Calculated properties

chalcopyrite-type LiPN₂ | r²SCAN | phosphorus 3p occupation number per atom 1.5 | barycentre of the filled part of the P 3p band referenced to the valence band edge Ev -6.33 eV | nitrogen 2p occupation number per atom 4.5 | barycentre of the filled part of the N 2p band referenced to the valence band edge Ev -2.94 eV
Zr₂TiSi₂ in P4/mbm | r²SCAN | orbital-resolved DOS at EF for Zr 4d (eV⁻¹ per Zr atom) 0.44 | orbital-resolved DOS at EF for Ti 3d (eV⁻¹ per Ti atom) 0.72 | orbital-resolved DOS at EF for Si 3p (eV⁻¹ per Si atom) 0.067
ScMg₂Au₂ in Pmmn | r²SCAN | mean Bader charge on scandium atoms 1.62 e | mean Bader charge on magnesium atoms 1.50 e | mean Bader charge on gold atoms -2.31 e
TiTa₂Nb₅ in I4/mmm | r²SCAN | bare Drude plasma energy 6.69 eV | lowest of the three principal unscreened plasma energies 6.15 eV | position of the lowest plasmon resonance 13.64 eV | localized surface plasmon resonance quality factor −ε1/ε2 at 633 nm 0.29 | solar absorptance of an opaque sample 31 % | daylight transmission at 10 nm thickness 30 %
HgAlF₅ in Immm | r²SCAN shifted to the HSE06 gap | lowest photon energy with direct absorption coefficient α_dir ≥ 1 μm⁻¹ 5.58 eV | theoretical blueshift of the absorption onset from the bandgap 0.67 eV | lowest photon energy with direct absorption coefficient α_dir ≥ 10 μm⁻¹ 6.48 eV | linear absorption coefficient (direct transitions, 589 nm) 0.00 per μm | η_max of an ideal 0.5 μm thick solar cell (direct transitions only) 0.0 %
C₁₄H₁₄ClN in P-1 | HSE | theoretical smallest valence-to-conduction band separation at the same k-point 3.93 eV | theoretical electronic band gap Eg with SOC included 3.81 eV
La₃GeSi in Pmmn | r²SCAN | μ0M 0.076 T | P(EF) 32 %
Cd(N₂H₅)₂(SO₄)₂ in P-1 | r²SCAN+rVV10 | cadmium 4d occupation number per atom 10 | barycentre of the filled part of the Cd 4d band referenced to the valence band edge Ev -6.03 eV | nitrogen 2p occupation number per atom 3.8 | barycentre of the filled part of the N 2p band referenced to the valence band edge Ev -6.39 eV | hydrogen 1s occupation number per atom 0.4 | barycentre of the filled part of the H 1s band referenced to the valence band edge Ev -7.15 eV
Sr₂(CN₂)Cl₂ in C2/m | r²SCAN | mean Bader charge on strontium atoms 1.64 e | mean Bader charge on carbon atoms 1.72 e | mean Bader charge on nitrogen atoms -1.66 e | mean Bader charge on chlorine atoms -0.83 e
CsK₄CuAs₂ in P6₃/mmc | r²SCAN+rVV10 shifted to the HSE06 gap | theoretical blueshift of the absorption onset from the bandgap 0.67 eV | lowest photon energy with direct absorption coefficient α_dir ≥ 10 μm⁻¹ 2.18 eV | linear absorption coefficient (direct transitions, 589 nm) 7.9 per μm | η_max of an ideal 0.5 μm thick solar cell (direct transitions only) 18.6 %
Cs₃TlU₂Se₆ in C2/m | r²SCAN+rVV10 | effective electron mass in the b direction 14 m_e
K2Cu2NiF6 in C2/m | HSE | maximum magnitude of the atomic-sphere moment μ(Ni) 1.76 Bohr magnetons
PdC8O2N2H10I2 in P-1 | r²SCAN+rVV10 | ΔE_hull 296 meV/atom | E_coh 4.47 eV per atom | ρ 2.75 g/cm^3 | heat of formation with spin-orbit effects included -0.158 eV per atom
ordered PtGe₀.₂₅Si₀.₇₅ in Pm | r²SCAN | interband ε2 at 3 eV 19 | interband ε2 at 5 eV 11
Sr₃Ag₂Sb₄ in C2/m, 121Sb Mössbauer effect | r²SCAN+rVV10 | mean IS (vs. InSb) -0.08 mm/s
TiFe₁₂ in I4/mmm | r²SCAN | elastic stiffness C11 237 GPa | elastic stiffness C12 126 GPa | elastic stiffness C13 104 GPa | elastic stiffness C33 251 GPa | elastic stiffness C44 72.3 GPa | elastic stiffness C66 70.1 GPa
TiPdBi in I4/mmm | r²SCAN | average Bader volume of Ti 11.7 Å³ | average Bader volume of Pd 21.4 Å³ | average Bader volume of Bi 27.7 Å³
Au₃O₄ in P2₁/c | r²SCAN (remark: metallic, and in good metals electrons carry most of the heat) | Pugh's ductility index (B/G) 2.80 | speed of longitudinal sound waves 3.41 km s⁻¹ | vt 1.68 km s⁻¹ | mean sound speed 1.89 km s⁻¹ | θD 233 K | κ_min 0.65 W m⁻¹ K⁻¹
Ba₈PdAu₄ in R-3m | r²SCAN | color coordinate L* 81 | a* -7 | color parameter b* 14 | metric chroma C*ab 16
CsY(SeO₃)Cl₂ in P2₁/c | r²SCAN+rVV10 | effective electron mass in the b direction 3.3 m_e | electron effective mass along [100] 4.3 m_e
Na₃NdTb₂S₆ in C2/m | r²SCAN (remark: 4f levels left out) | theoretical band gap 2.60 eV
RbNaHg4 in P6/mmm | r²SCAN | wavelength of the dip in R(λ) 510 nm | R at the reflectance dip 36 %
Cr₂C in R-3m | r²SCAN | first-neighbor distance r(Cr–C) 2.01 Å
YFeNi4 in Cmmm | r²SCAN | energy width ΔE of the hyperbolic window 0.00 eV | ⟨ε2^inter⟩ (800–2500 nm) 49